[r2SCAN meta-GGA] PuB₂ [P6/mmm, no. 191]: DOS(EF) = 0.76 per eV per atom
[r²SCAN+rVV10] HfNbSe4 [C2/m]: imaginary part of the dielectric constant due to interband transitions at 3 eV = 4.5, imaginary part of the dielectric constant due to interband transitions at 5 eV = 8.1
[r²SCAN+rVV10] Ba₄SbPO [I4mm, no. 107]: density of states effective mass for electrons = 0.34 m_0, effective density of states for electrons at T = 300 K = 4.9e+18 cm⁻³, energy separation between the two lowest conduction bands = 0.42 eV, hole effective mass mp* = 0.40 m_0, valence-band density-of-states effective mass = 0.88 m_0, 300 K effective density of valence-band states NV = 2.1e+19 cm⁻³
[r2SCAN meta-GGA] Ti₂NbAuC [P4/mmm, no. 123]: bare conduction-electron plasma energy Ep = 2.83 eV, lowest of the three principal unscreened plasma energies = 2.58 eV, first (lowest) plasmon energy = 11.10 eV, solar absorptance αs (opaque) = 47 %, visible light transmission (VLT) through a 10 nm film = 17 %, hyperbolic bandwidth = 0.00 eV
[r²SCAN+rVV10] CdInIBr₄ [C2/m, no. 12]: average QTAIM charge of Cd = 0.93 e, average QTAIM charge of In = 1.45 e, average QTAIM charge of I = -0.37 e, average QTAIM charge of Br = -0.50 e
[r²SCAN+rVV10] Sr2HgO2At2 [C2/m]: E_above_hull = 0.0 meV/atom, D_calc = 7.26 g cm⁻³, heat of formation with spin-orbit effects included = -1.835 eV/atom
[HSE06 hybrid DFT] Sm2O2(CN2) [P-3m1] (remark: 4f levels left out): theoretical VBM–CBM gap = 5.05 eV
[r²SCAN+rVV10] KCd5Cl11 [C2/m]: per-atom electron population of the occupied K(3p) states = 6.0, normalized first moment of the occupied K 3p projected density of states about the VBM = -11.75 eV, per-atom electron population of the occupied Cd(4d) states = 10, normalized first moment of the occupied Cd 4d projected density of states about the VBM = -6.83 eV, per-atom electron population of the occupied Cl(3p) states = 5.7, normalized first moment of the occupied Cl 3p projected density of states about the VBM = -1.62 eV